PBE0-D3(BJ) on r2SCAN+rVV10 geometries run on phosphosilicate glass with one P to eight Si (modelled as Si32P4O74), reaction P-O + H2O → P-OH + H-O of one molecule with one P-O bond, at one 1.58 Å bond picked for a low transition state and for a low product, with the attacked P bonded to 4 O, and the leaving O to 1 P and 1 Si at an angle of 147° to the bond (remark: the glass is a bond-switching model; the highest of 2 saddles; the H passes by way of another atom; a higher saddle may lie on the way) finished: theoretical E_LUMO − E_HOMO at Γ for the TS cell = 7.35 eV
scalar-relativistic r2SCAN run on an isolated pair of neutral K and Tc atoms, lowest electronic state found, head-on collision, by centre-of-mass energy (remark: not checked against measurements) finished: minimum internuclear distance at a collision energy of 1000 eV = 0.567 Å, minimum internuclear distance at a collision energy of 3000 eV = 0.3883 Å
r2SCAN+rVV10//rev-vdW-DF2 run on the reaction AlH(CH3)2I* → AlH(CH3)I* + CH3* on Al/Sc-terminated Al3Sc(111) (remark: this method puts whole depositions too far uphill) finished: reaction energy E_rxn, non-interacting separate adsorbates = -0.14 eV
LAK on r2SCAN geometries run on InGaZnO4 (amorphous), O atom (bonded to 1 In and 2 Ga; 3.58 Å from the defect) at interstitial H (charge +1; as a hydroxyl; nearest metals Zn at 2.2 Å, Ga at 2.3 Å, In at 2.4 Å, In at 2.6 Å and Zn at 2.7 Å) (remark: such values missed their lab check; a learned potential made the glass) finished: C_Q (e²qQ/h) of ¹⁷O = 3.29 MHz
PBEsol run on SrTiO3 (perovskite, 8 f.u. cell, 2 La in place of Sr, 2 Ga in place of Ti), one quasi-random cell, stress-free, space group Cm, pseudocubic axes a ≤ b ≤ c (remark: not checked against measurements) finished: lattice parameter along the a axis = 3.871 Å, cell length b = 3.894 Å, cell parameter along the c axis = 3.894 Å, volume per f.u. = 58.71 Å3, mean angle subtended at a shared anion by adjacent octahedral cations = 166.9 deg, largest cell-angle deviation Δθ_max from 90° = 0.3 deg
r2SCAN-D4//ωB97X-D3(BJ) run on gas-phase dissociation Rh(allyl)(CO)3 → Rh(allyl)(CO)2 + CO (remark: not checked against measurements) finished: bond cleavage energy at 0 K = 0.63 eV
LAK run on cubic Sn3Y (remark: not checked against measurements) finished: Fermi surface area (both spin channels included) = 34.1 Å⁻², vF (Fermi-surface average) = 11.4 ×10⁵ m/s, Fermi-level DOS per atom = 0.535 states/(eV atom)
r2SCAN+rVV10//rev-vdW-DF2 run on HI adsorbed on the Si-terminated NbSi2(10-12) surface (remark: the same calculation in rev-vdW-DF2 missed its lab check) finished: adsorption energy, with more negative values meaning stronger binding = -0.39 eV